Si_C near the 4H-SiC(112̄0)/SiO₂ interface, interface 1, 2.0 Å deep in SiC (4H polytype), site with Si coordination number 4 by HISS (remark: one site in one model; includes a wider rearrangement of the stack; the same calculation in HSE06 missed its lab check) => +2/+1 CTL referenced to the 4H-SiC VBM 0.95 eV, +1/0 CTL referenced to the 4H-SiC VBM 1.03 eV, 0/-1 CTL referenced to the 4H-SiC VBM 3.64 eV